Compound	Case	Functional	Remark	Result
interstitial O in amorphous In-Ga-Zn oxide (In:Ga:Zn = 1:3:6)	at a site where it rests at charge 0 as a peroxide ion, with O bonded to Ga at 2.25 Å, In at 2.27 Å, and O bonded to Ga at 1.92 Å, Zn at 2.03 Å, Zn at 2.27 Å, Fermi level at the conduction band minimum, against ½O2	r2SCAN	a learned potential made the glass; not checked against measurements, and a related check on crystals missed; one site in one model	charged-state formation energy (q = 0) 0.61 eV; charged-state formation energy (q = -2) -0.78 eV
Sc(C2H4)Cl2/Al3Sc(111) with mixed Al/Sc termination	-	r²SCAN+rVV10//rev-vdW-DF2	the same calculation in rev-vdW-DF2 missed its lab check	formation energy w.r.t. Sc(s) + CH4(g) + HCl(g) + H2(g) -3.54 eV
F on O's site in amorphous In-Ga-Zn oxide (In:Ga:Zn = 2:1:2)	at an O site originally bonded to Ga at 1.90 Å, Zn at 2.05 Å, Zn at 2.05 Å, Zn at 2.05 Å, Fermi level at the conduction band minimum, against ½F2 and ½O2	HSE06 (relaxed in HSE06)	a learned potential made the glass; not checked against measurements; one site in one model	charged-state formation energy (q = +1) -1.01 eV
MoO2(CH3C(O)CHC(CH2)O)(acac) adsorbed on Mo(111)	acac: acetylacetonate	r²SCAN+rVV10//rev-vdW-DF2	the same calculation in rev-vdW-DF2 missed its lab check	formation energy w.r.t. Mo(s) + CH4(g) + H2O(g) + H2(g) 3.28 eV